Formula, Symmetry, Case, Functional, Remark, Result, experiment
Cu3Au-type MnPt3, -, -, r2SCAN, -, density of electronic states g(E) within roughly 0.4 eV on either side of the Fermi level 0.690 states/eV per atom; spin polarization ratio near the Fermi energy 14.90 %; largest local magnetic moment (spin contribution) 4.089 μ_B, "ordered moment = 3.6 μB (Cu3Au type, for Mn, 77 K, atomically ordered)"
wurtzite zinc(II) sulfide, P6_3mc, "(11-20) surface plane, 3.8 Å film", PBEsol, -, ionization potential (IP) 6.31 eV, ZnS (phase not stated): ionisation energy = 7.5 eV
Ni3Sn2, Pnma, "(100) surface plane, 14.1 Å film", r2SCAN, doubtful: it includes the strain energy of another functional's geometry, surface energy γ 1.50 J/m^2, -
NiSiAs, F-43m, -, optB88-vdW, -, density of electronic states g(E) within roughly 0.4 eV on either side of the Fermi level 0.513 states/eV per atom, -